First-principles data

inverse perovskite Ba$_3$OSi / r²SCAN / volume per atom 30.9 Å³ per atom
LiRuIn2 (Fm-3m) / r²SCAN, for the best-conducting or the mean polarisation (remark: above a zero of ε1 at 3.08 eV that is too damped to count) / energy of the first plasmon for the polarisation of highest conductivity or averaged over polarisations 11.67 eV
ScIr3B2 (P-62m) / r²SCAN (remark: the magnetic order is undecided) / net magnetization 0.04 Bohr magnetons per atom
AuBa$_2$In$_5$ (#63) / linear response in r²SCAN / EPC constant λ 0.43
Ta2MoSeS5 (Cm) / optB86b-vdW / density 6.71 g/cm³ / decomposition energy (negative if stable) 18 meV/atom / density of states at the Fermi level 0.60 per eV per atom
Hf3CSb (Cmcm) / r²SCAN / density 12.36 g/cm³ / decomposition energy (negative if stable) -30 meV/atom / energy of cohesion 6.64 eV atom⁻¹ / density of states at the Fermi level 0.40 per eV per atom
Nb$_3$Te (#223) / Eliashberg theory (on r²SCAN's linear response, with PBEsol's spin-orbit correction) / r2SCAN electronic specific heat coefficient γ, including any spin-orbit correction 7.82 mJ/(mol K²) / anisotropic Eliashberg Tc with the r2SCAN functional (incl. SOC correction, if any) 3.9 K / EPC constant λ 0.626 / T$_c$ from the isotropic Eliashberg equations using r2SCAN with any SOC correction applied 3.8 K / relative spread of the superconducting gap over the Fermi surface (r2SCAN, with any SOC correction) 31 % / clean-limit London penetration depth (r2SCAN, with any spin-orbit correction) 56 nm
CaThNb2O8 (C2) / r²SCAN / density 6.22 g/cm³ / decomposition energy (negative if stable) 1 meV/atom / energy of cohesion 7.03 eV atom⁻¹ [lab value: CaThNb2O8 (monoclinic, C2/c): density 6.18 g/cm³ (powder)]
La$_4$STe$_3$ (#221) / r²SCAN+rVV10, for the best-conducting or the mean polarisation (remark: above a zero of ε1 at 1.98 eV that is too damped to count) / energy of the first plasmon for the polarisation of highest conductivity or averaged over polarisations 10.67 eV
orthorhombic Ag$_8$S$_6$Si / r²SCAN with the gap of HSE06, with independent particles / maximum refractive index over all polarization directions at a wavelength of 1550 nm 2.75
Be2PbGeSb4 (I-4) / Boltzmann equation in r²SCAN / r2SCAN BTE coherent share of κ$_{lat}$ at 300 K 0.31 % / r2SCAN average phonon linewidth-to-frequency ratio at 300 K 0.5 %
Cu$_3$NiO$_9$P$_2$ (#14) / r²SCAN+U with the gap of HSE06, with independent particles / optical constant k of the film at 193 nm 0.27 / optical constant n of the film at a wavelength of 193 nm 1.80